Computed values

[PET-OMat-S (machine-learned potential)] PdCo₂RuSi₈ [Pmmm], at 4 GPa: volume = 13.8 Å³/atom